| Crystal | System | Theory | Remark | Defect-induced initial-state ΔE_B(Al 2p) for one atom at a distance of 1.7 Å from the defect center [eV] | Defect-induced initial-state ΔE_B(Hf 4f) for one atom at a distance of 1.8 Å from the defect center [eV] | Defect-induced initial-state ΔE_B(Hf 4f) for one atom at a distance of 2.3 Å from the defect center [eV] | Defect-induced initial-state ΔE_B(O 1s) for one atom at a distance of 2.4 Å from the defect center [eV] | Defect-induced O 1s BE shift without final-state effects (one atom 2.5 Å from the defect center, lower signed value of the 2 site types there) [eV] | Defect-induced initial-state O 1s binding-energy shift for one atom 2.5 Å from the defect center (higher-valued of 2 site types at that distance) [eV] |
|---|---|---|---|---|---|---|---|---|---|
| a-HfO2/a-Al2O3 stack | O vacancy (charge -2; 0.5 Å into the amorphous HfO2 from the interface; nearest its centre are Al at 1.7 Å, Hf at 1.8 Å and Hf at 2.3 Å) in a stack | PBEsol on HSE06 geometries | atoms' shifts narrowly missed their lab check; one small model of the interface; includes a wider rearrangement of the stack | -0.44 | -0.76 | -0.49 | -0.07 | -0.43 | 0.07 |